Computed values

interstitial F in the Cu(100) subsurface, least strongly bound atom of the F adlayer (10.2 nm⁻², 6 per cell), lowest-energy site at a depth of 2.15 to 4.3 Å, other adatoms remaining on the surface
functional: BEEF-vdW on rescaled rev-vdW-DF2 geometries
remark: the same calculation in rev-vdW-DF2 missed its lab check on pure metals; a host atom moved far off its site; metastable, as a structure with a displaced host atom lies lower
E_rel with respect to F_ads: 2.21 eV

subsurface interstitial F under the Si/Ti-terminated TiSi(210) surface, axes b < c < a, the most weakly bound atom of an adsorbed layer of 5.1 F atoms/nm² (5 per cell), with the others left on the surface, most stable site up to 2.15 Å deep
functional: RPBE on rescaled rev-vdW-DF2 geometries
remark: the same calculation in rev-vdW-DF2 missed its lab check on pure metals
E_rel with respect to F_ads: 1.99 eV

interstitial F beneath the mixed Si/Ti-terminated (131) surface of C54 TiSi2, axes a < b < c, the most weakly bound atom of an adsorbed layer of 9.5 F atoms/nm² (7 per cell), with the others left on the surface, most stable site up to 2.15 Å deep
functional: BEEF-vdW on rescaled rev-vdW-DF2 geometries
remark: the same calculation in rev-vdW-DF2 missed its lab check on pure metals; metastable, as a structure with a displaced host atom lies over 1 eV lower; reference state: metastable, as a structure with a displaced host atom lies lower
E_rel with respect to F_ads: 3.30 eV

interstitial fluorine just below the aluminum-terminated (110) surface of Al3Ti, least strongly bound atom of the F adlayer (5.7 nm⁻², 4 per cell), lowest-energy site at a depth of 2.15 to 5 Å, other adatoms remaining on the surface
functional: rev-vdW-DF2
remark: this method missed its lab check on pure metals
E_rel with respect to F_ads: 2.41 eV

subsurface interstitial F under the N-terminated ε-TaN(10-11) surface, the most weakly bound atom of an adsorbed layer of 9.5 F atoms/nm² (8 per cell), with the others left on the surface, most stable site up to 2.15 Å deep
functional: RPBE on rescaled rev-vdW-DF2 geometries
remark: the same calculation in rev-vdW-DF2 missed its lab check on pure metals; metastable, as a structure with another adatom moved lies lower
E_rel with respect to F_ads: 2.85 eV

subsurface interstitial F under the Si-terminated tetragonal WSi2(112) surface, the most weakly bound atom of an adsorbed layer of 4.8 F atoms/nm² (4 per cell), with the others left on the surface, most stable site up to 2.15 Å deep
functional: r²SCAN+rVV10 on rescaled rev-vdW-DF2 geometries
remark: the same calculation in rev-vdW-DF2 missed its lab check on pure metals; a host atom moved far off its site
E_rel with respect to F_ads: 4.13 eV

F incorporated interstitially just under the mixed Co–Si termination of CoSi(100), least strongly bound atom of the F adlayer (5.1 nm⁻², 4 per cell), lowest-energy site at a depth of 2.15 to 4.3 Å, other adatoms remaining on the surface
functional: RPBE on rescaled rev-vdW-DF2 geometries
remark: the same calculation in rev-vdW-DF2 missed its lab check on pure metals; metastable, as a structure with a displaced host atom lies lower
E_rel with respect to F_ads: 5.69 eV